First-principles data

fluorinated (111) face of bixbyite-structured Y2O3 carrying 3.1 bridging fluorine atoms per square nanometer, C atom (in C3H9Si; bonded to 3 H and Si; C-Si 1.85 Å) of reacted SiMe3Cl (split into C3H9Si (on O) and Cl (on Y)), adsorption density 0.52 nm⁻² by HSE06 ΔSCF on r2SCAN+rVV10 geometries (remark: its lab check passed, but had no case like this; other products may be lower) => C 1s binding energy (referenced to the vacuum level of the adsorbate-free surface, calibrated to one measured line) 289.01 eV
a-InGaZnO (In:Ga:Zn = 1:2:1), In atom (bonded to 6 O; 2.61 Å from the defect) at interstitial H (charge +1; as a hydroxyl; nearest metals Ga at 2.3 Å, In at 2.6 Å, Ga at 2.8 Å, Ga at 2.8 Å and Ga at 2.9 Å) by HSE06 on r2SCAN geometries (remark: such values missed their lab check, which had only other elements; a learned potential made the glass) => nuclear quadrupole interaction constant C_Q(¹¹⁵In) 186 MHz
the gas-phase ligand exchange TaI5 + SiH(CH3)3 → TaHI4 + SiI(CH3)3 by ωB97M-V//ωB97X-D3(BJ) => Eckart tunneling correction factor for the highest transition state at 100 °C 1, Eckart tunneling correction factor for the highest transition state at 200 °C 1, Eckart tunneling correction factor for the highest transition state at 300 °C 1, Eckart tunneling correction factor for the highest transition state at 400 °C 1
Sb-for-Zr substitution in amorphous ZrB2, averaged over the different sites by RPBE on r2SCAN geometries (remark: not checked against measurements; a learned potential made the glass; some hops differ from the host atom's; sites were chosen for an easy hop of the host's atom) => binding energy to a neighboring Zr vacancy (positive = attractive) 0.42 eV, vacancy-hop activation energy relative to Zr self-diffusion (migration barrier difference minus binding energy) -0.92 eV
magnesium at the Σ9 (114)[1-10] symmetric tilt grain boundary in bcc tungsten, W substitutional site, 2.0 Å off the boundary plane, 1 solute/0.85 nm² by r²SCAN (remark: this method missed its lab check) => segregation energy ΔE_seg from a bulk W substitutional site (negative if bound) -0.29 eV
single Pd atom adsorbed on clean TiC(100) by RPBE (remark: the same calculation in r2SCAN+rVV10 missed its lab check on barriers) => hopping barrier along the easiest diffusion direction 0.269 eV
α-AlF3(01-12), five-coordinated site, reaction Al(SCH3)2* + F* + CH3SH(g) → Al(SCH3)3* + HF(g) at a top Al atom (originally bonded to 5 F), surface unit cell of 1.92 nm² by rev-vdW-DF2//r2SCAN+rVV10 (remark: not checked against measurements; a state may be metastable) => reaction energy of the ligand's uptake 1.87 eV
o-hafnia (Pca2_1, #29), nearest-neighbor V(O)–Al(Hf) pair, charge 0, spin 1/2, on the O site with 4 Hf at a mean 2.18 Å, about C1 symmetry, nucleus: Al with 6 O at 1.91 to 2.12 Å, part of the defect, 3.77 Å from the atom with the most spin by DD-PBE0 on HSE06 geometries (remark: the electron may be partly the host's own; the isotropic part lacks core polarization) => isotropic hyperfine parameter a for ²⁷Al -0.73 MHz, ²⁷Al anisotropic hyperfine constant b (A∥ = a + 2b) 0.39 MHz